At the DFT-LDA level, Sc8SnGe3N2 (Amm2, #38) (remark: doubtful: it includes the strain energy of another functional's geometry) shows a ΔE_f of -1.25 eV/atom.
According to vdW-DF3-opt2, Sr3Tl (P4/mmm, #123) (remark: doubtful: it includes the strain energy of another functional's geometry) has a ΔE_f of -0.24 eV/atom.
At the HSE06 hybrid DFT level, NbRh2 (Fd-3m, #227) shows a ΔE_f of -0.25 eV/atom.
According to BEEF-vdW, Ta4VFe5 (P4/mmm, #123) (remark: doubtful: it includes the strain energy of another functional's geometry) has a ΔE_f of -0.13 eV/atom.
According to HSE06 hybrid DFT, In4NP2Sb (P3m1, #156) (remark: doubtful: it includes the strain energy of another functional's geometry) has a ΔE_f of 0.01 eV/atom.
At the r2SCAN meta-GGA level, Hf3FeRh2 (P4/mmm) (remark: doubtful) shows a ΔE_f of -0.67 eV/atom.
At the DFT (PBEsol) level, Sr4Al5Zn (Amm2, #38) (remark: doubtful: it relaxed to a cell whose proportions differ from the given one's by over 8%) shows a ΔE_f of -0.18 eV/atom.
According to DFT (PBEsol), Ca3NiTiO6 (R-3c) has a ΔE_f of -2.68 eV/atom.
At the HSE06+D3(BJ) level, silver(II) hexafluoroantimonate (P-1, #2) shows a ΔE_f of -2.03 eV/atom.
At the r2SCAN meta-GGA level, Cr6AlSi (P4/mmm) (remark: doubtful) shows a ΔE_f of -0.09 eV/atom.
At the HSE06 hybrid DFT level, Ba2SeH2 (I4/mmm) shows a ΔE_f of -1.23 eV/atom.
At the DFT (PBEsol) level, HfV4CN4 (R3m, #160) shows a ΔE_f of -1.18 eV/atom.
According to optPBE-vdW, La12PdAuIn4 (P-62m, #189) has a ΔE_f of -0.44 eV/atom.
According to r2SCAN meta-GGA, Tl3Bi3Te5Se (Cm) has a ΔE_f of -0.36 eV/atom.
At the PET-MAD-S 1.6 (machine-learned potential) level, Sc3InGa2N6 (Amm2, #38) shows a ΔE_f of -1.12 eV/atom.
According to r2SCAN meta-GGA, La3Pt2N3P2 (I4/mmm, #139) has a ΔE_f of -1.24 eV/atom.